* half-monolayer (2×1) phase of O in triply coordinated sites on W(110), C atom (in C6H18HfN3; bonded to 3 H and N; one of 6 alike) of the adsorbed product of the step Hf(NMe2)4 → Hf(NMe2)3* + NMe2*, coverage 0.88 × 10¹⁴ cm⁻²: PBEsol ΔSCF on r2SCAN+rVV10 geometries (remark: not checked against measurements; the product may have lower forms) core-level C 1s binding-energy shift (relative to C bonded to 3 H and N in gaseous Hf(NMe2)4, a mean over 8 such atoms, after adding the adsorbate-free surface's work function) -0.48 eV
* Cd-doped wurtzite ZnO with Cd on 25% of cation sites, -2% biaxially strained (0001) film, disorder represented by a single Zn36Cd12O48 SQS, concerted polarization flip through the flat-layered hexagonal structure: r2SCAN+rVV10 (remark: this method missed its lab check; real films switch at far lower fields) intrinsic coercive field from the path's steepest slope (forward) 61.0 MV/cm, intrinsic coercive field from the path's steepest slope (backward) 61.0 MV/cm
* Li-Nb co-doped wurtzite GaN with 4.17% Li and 4.17% Nb on the cation sites, cell relaxed to zero stress, single Ga44Li2Nb2N48 SQS, all units switched together via the layered hexagonal phase: PBEsol (remark: the same calculation in r2SCAN+rVV10 missed its lab check; real films switch at far lower fields) intrinsic coercive field from the path's steepest slope (forward) 31.6 MV/cm, intrinsic coercive field from the path's steepest slope (backward) 29.7 MV/cm
* lone Ti adatom on otherwise adsorbate-free α-Al2O3(0001): r2SCAN+rVV10 distance to the nearest O atom (at the easiest hop's saddle) 2.04 Å, height above the clean surface's outermost atom (at the easiest hop's saddle) 1.45 Å, Bader charge (at the easiest hop's saddle) 0.99 e, magnitude of its Hirshfeld spin moment (at the easiest hop's saddle) 1.97 μB
* reaction CH3C(CH2)C(CH3)CH3* → dmbd* + H* on Al/Ru-terminated RuAl(110), dmbd: 2,3-dimethylbutadiene: optB88-vdW//rev-vdW-DF2 (remark: not checked against measurements) reaction energy (each species adsorbed separately) -0.47 eV
* amorphous InGaZnO_x (In/Ga/Zn molar ratio 1/4/1), In atom (bonded to 6 O; 2.99 Å from the defect) at interstitial H (charge -1; as H on metal; nearest metals In at 1.9 Å, In at 2.1 Å, Ga at 2.8 Å, In at 3.0 Å and Ga at 3.0 Å): LAK on r2SCAN geometries (remark: such values missed their lab check, which had only other elements; a learned potential made the glass; usually not the lowest form at this charge) quadrupole coupling C_Q of ¹¹⁵In -178 MHz
* Al3Sc in Pm-3m, free-standing 2.53 nm diameter [100] nanowire, 120 atoms per repeat, as Al90Sc30: r²SCAN (remark: not checked against measurements) excess energy over the bulk crystal (0 K) 0.271 eV/atom, excess energy per nominal surface area (0 K) 1.61 J/m²
* Al2Cu in #140, vacancy-mediated migration of iridium, starting from Ir_Al + V_Al, lowest-energy pair with Ir moved to the Cu site: RPBE on r2SCAN geometries (remark: not checked against measurements; a lower, disordered structure isn't counted; activation energies built on it missed their lab check) migration barrier (in all three dimensions) 1.11 eV, top of the highest hop in which the guest moves (above the lowest guest-vacancy pair) 1.11 eV
* amorphous In-Ga-Zn oxide (In:Ga:Zn = 1:3:2), O atom (neighbours Ga at 1.93 Å (which has 5 O), Ga at 1.99 Å (5 O), Ga at 2.03 Å (4 O), In at 2.28 Å (5 O); 2.35 Å from the defect) at an O vacancy (charge 0; the missing O was bonded to 1 In and 2 Ga; nearest metals Ga at 1.6 Å, Ga at 1.8 Å, In at 2.5 Å, Ga at 3.0 Å and Zn at 3.2 Å): HSE06 on r2SCAN geometries (remark: such values missed their lab check; a learned potential made the glass) quadrupole coupling C_Q of ¹⁷O -2.07 MHz, field-gradient asymmetry η 0.54
* OsAl in Pm-3m, rearranged defect that replaces one Al with N: PBEsol + defect scattering theory (remark: not checked against measurements; may depend on the cell's size; spin-orbit coupling would change it; probably only metastable against splitting into two defects) residual resistivity in the dilute limit 16.1 μΩ cm per at.%
* bare (0001)-oriented Ru, band of the antisymmetric N-C stretch of CH3 bonded to N (mixed with the rock of CH3 bonded to N; one mode per cell) at the reacting site after the step SiMe3* → SiMe2* + Me* (earlier: SiMe3(NMe2) dissociates at its bond to NMe2), cell covering 1.0 square nanometres: r2SCAN+rVV10 (remark: not checked against measurements; the product may have lower forms) infrared intensity (per cell, field normal to the surface) 0.0 km/mol
* bare Rh(111), Cl atom (in Cl3MoO; bonded to Mo, and to 2 Rh of the surface) of the adsorbed product of the step MoOCl4 → MoOCl3* + Cl*, coverage 1.01 per nm²: r2SCAN ΔSCF on r2SCAN+rVV10 geometries (remark: not checked against measurements; the product may have lower forms) core-level Cl 2p3/2 binding-energy shift (relative to Cl bonded to Mo in gaseous MoOCl4, after adding the adsorbate-free surface's work function) -2.10 eV, initial-state part of the Cl 2p3/2 shift (relative to Cl bonded to Mo in gaseous MoOCl4, after adding the adsorbate-free surface's work function) 0.50 eV, final-state (screening) part of the Cl 2p3/2 shift (relative to Cl bonded to Mo in gaseous MoOCl4, after adding the adsorbate-free surface's work function) -2.60 eV
* MoCl5/hydroxylated m-HfO2(001), bridging OH density 7.6 nm⁻², coverage 0.95 per nm², reacted: split into MoCl4 (on Hf and O) and Cl (on Hf), 1 Mo-Cl bond opened: HSE06-D3//r2SCAN+rVV10 (remark: not checked against measurements; other products may be lower) reactive adsorption energy from the gas (negative if exothermic) -2.78 eV
* 3C-SiC (F-43m) with Cd on 6.25% of the Si sites (3.0×10²¹ cm⁻³), periodic array of neutral dopants, at the undoped r2SCAN lattice, no spin-orbit coupling: LAK on r2SCAN geometries (remark: not checked against measurements; its carriers are neither clearly free nor bound; the valence band edge is ill-defined) computed mean energy of the second-lowest minority-spin impurity band in the gap (above the valence band edge) 0.76 eV, computed bottom of the second-lowest minority-spin impurity band in the gap (above the valence band edge) 0.61 eV, computed top of the second-lowest minority-spin impurity band in the gap (above the valence band edge) 0.96 eV, filling of the second-lowest minority-spin impurity band in the gap 5 %, share on Cd of the second-lowest minority-spin impurity band in the gap 19 %, share on Cd's neighbors of the second-lowest minority-spin impurity band in the gap 41 %
* the gas-phase protolysis ZrCl4 + HBr → ZrBrCl3 + HCl: transition-state theory with Eckart tunneling on ωB97M-V//ωB97X-D3(BJ) (remark: this method missed its lab check on rates) log10 of the reaction probability per collision (100 °C, high-pressure limit) -7.4, log10 of the reaction probability per collision (200 °C, high-pressure limit) -6.5, log10 of the reaction probability per collision (300 °C, high-pressure limit) -5.9, log10 of the reaction probability per collision (400 °C, high-pressure limit) -5.5
* fluorinated monoclinic ZrO2(-111) surface at a F coverage of 18.0 nm⁻², reaction Zr(tfac)2* + 2 F* → Zr vacancy + ZrF2(tfac)2(g) (tfac = trifluoroacetylacetonate) at a top Zr atom (originally bonded to 6 F; already out on the surface, 6.4 Å from its lattice site), for a reconstructed variant of the surface, lateral cell area 1.33 nm²: ωB97M-V//r2SCAN+rVV10 (remark: not checked against measurements; crowded by its periodic images; the surface has many rebuilt forms, and lower ones may exist; the surface is metastable, as it has a lower form) desorption energy of the etch product 3.79 eV